[LAK on r2SCAN geometries] low-density amorphous InGaZnO4 (5.53 g/cm³), H atom (neighbours Zn at 1.75 Å (which has 3 O), Zn at 1.82 Å (3 O); nearest O at 2.48 and 2.60 Å) at interstitial H (charge 0; as H on metal; nearest metals Zn at 1.7 Å, Zn at 1.8 Å, Ga at 3.1 Å, Zn at 3.4 Å and Ga at 3.6 Å) (remark: a learned potential made the glass; the structure isn't a minimum in HSE06; this form is never the stable one in HSE06): net s spin on the atom (in its PAW sphere) = 0.143 electrons
[r2SCAN] amorphous mixed oxide of indium, gallium and zinc in the atomic proportions 1:3:6, In atom (neighbours O at 2.07, 2.12, 2.15, 2.30 and 2.34 Å; H at 2.05 Å; nearest metal Zn at 3.04 Å; 2.05 Å from the defect) at an O vacancy holding one H (charge 0; as H on metal; the missing O was bonded to 1 In, 1 Ga and 2 Zn; nearest metals Zn at 1.7 Å, Zn at 1.9 Å, Ga at 2.2 Å, In at 2.3 Å and Zn at 2.8 Å) (remark: a learned potential made the glass; it may ionize in a larger cell; this form is never the stable one in HSE06): net s spin on the atom (in its PAW sphere) = 0.005 electrons, net p spin on the atom (in its PAW sphere) = 0.005 electrons, net d spin on the atom (in its PAW sphere) = 0.004 electrons